crystal & case & method & remark & dissociation energy at 0 K [eV] \\
\hline
the gas-phase dissociation RhMeCl⁺ → RhMe + Cl⁺ & - & ωB97M-V//ωB97X-D3(BJ) & not checked against measurements; a ground state's spin is unsure & 7.55 \\
gas-phase elimination of atomic chlorine from SnCl$_{3}$I⁺ yielding SnCl$_{2}$I⁺ & - & ωB97M-V//ωB97X-D3(BJ) & not checked against measurements & 1.95 \\
gas-phase dissociation CF3CF=CHF⁺ → CHFCFCF2 + F⁺ & parent molecule: (Z)-1,2,3,3,3-pentafluoropropene & ωB97M-V//ωB97X-D3(BJ) & not checked against measurements & 12.05 \\
RuF₂Cl₂⁺ → RuF₂Cl⁺ + Cl (gas phase) & - & ωB97M-V//ωB97X-D3(BJ) & not checked against measurements; a ground state's spin is unsure & 2.21 \\
gas-phase dissociation WCl5(OMe2)⁺ → WCl5 + Me2O⁺ & - & ωB97M-V//ωB97X-D3(BJ) & not checked against measurements; far from the other functionals & 2.31 \\
gas-phase dissociation InEt(hmds)⁺ → InEt⁺ + hmds & hmds: bis(trimethylsilyl)amido & ωB97M-V//ωB97X-D3(BJ) & not checked against measurements & 3.47 \\
gas-phase dissociation MoCp2(NH2)⁺ → MoCp2 + NH2⁺ & - & ωB97M-V//ωB97X-D3(BJ) & not checked against measurements & 8.25 \\
the gas-phase dissociation TeOF2⁺ → TeF2⁺ + O & - & ωB97M-V//ωB97X-D3(BJ) & not checked against measurements & 2.45 \\
loss of OH from gas-phase SiF(OH)$_{3}$⁺ to form SiF(OH)$_{2}$⁺ & - & ωB97M-V//ωB97X-D3(BJ) & not checked against measurements & 1.84 \\
dissociation of gaseous HOI⁺ into IO and H⁺ & - & ωB97M-V//ωB97X-D3(BJ) & not checked against measurements & 7.95 \\
gas-phase dissociation Zn(SiMe3)⁺ → Zn + SiMe3⁺ & - & ωB97M-V//ωB97X-D3(BJ) & not checked against measurements & 0.79 \\
gas-phase dissociation GeH(vinyl)⁻ → GeH⁻ + C2H3 & - & ωB97M-V//ωB97X-D3(BJ) & not checked against measurements & 3.01 \\
gas-phase dissociation MoCp2H⁺ → MoCpH + Cp⁺ & - & ωB97M-V//ωB97X-D3(BJ) & not checked against measurements; a ground state's spin is unsure & 7.22 \\
gas-phase dissociation 1,3,5-C6H3F3⁺ → C6H3F2 (SMILES Fc1c[c]cc(F)c1) + F⁺ & parent molecule: 1,3,5-trifluorobenzene & ωB97M-V//ωB97X-D3(BJ) & not checked against measurements & 13.47 \\
gas-phase fragmentation of the rearranged Ge(O)H⁺ cation to H⁺ and neutral GeO & - & ωB97M-V//ωB97X-D3(BJ) & not checked against measurements & 8.65 \\
gas-phase dissociation FeH2(CO)4⁺ (rearranged) → FeH2(CO)3 + CO⁺ & - & ωB97M-V//ωB97X-D3(BJ) & not checked against measurements; a ground state's spin is unsure & 8.44 \\
gas-phase dissociation GeCl3(OiPr)⁺ → GeCl2(OiPr) + Cl⁺ & - & ωB97M-V//ωB97X-D3(BJ) & not checked against measurements; the ion is at best metastable & 7.01 \\
gas-phase dissociation ZnEt(NMe2)⁻ → ZnEt⁻ + NMe2 & - & ωB97M-V//ωB97X-D3(BJ) & not checked against measurements; the ion is at best metastable & 1.83 \\
the gas-phase dissociation ZrCl(NMe2)⁺ → Zr(NMe2)⁺ (rearranged) + Cl & - & ωB97M-V//ωB97X-D3(BJ) & not checked against measurements & 4.79 \\
gas-phase dissociation SiMe2(SiMe3)⁻ → SiMe2⁻ + SiMe3 & - & ωB97M-V//ωB97X-D3(BJ) & not checked against measurements & 3.13 \\
unimolecular decomposition MoF$_{2}$(OH)⁻ → F + MoF(OH)⁻ in vacuum & - & ωB97M-V//ωB97X-D3(BJ) & not checked against measurements; a ground state's spin is unsure & 5.61 \\
gas-phase dissociation CHCl=CHCl⁺ → CHClCCl⁺ + H & parent molecule: (Z)-1,2-dichloroethylene & ωB97M-V//ωB97X-D3(BJ) & not checked against measurements; the ion is twisted about the double bond & 3.84 \\
AlCl(OH₂)⁺ → Al(OH₂)⁺ + Cl (gas phase) & - & ωB97M-V//ωB97X-D3(BJ) & not checked against measurements & 2.42 \\
the gas-phase dissociation RhCl(PF3)2⁻ → Rh(PF3)2⁻ + Cl & - & ωB97M-V//ωB97X-D3(BJ) & not checked against measurements & 3.83 \\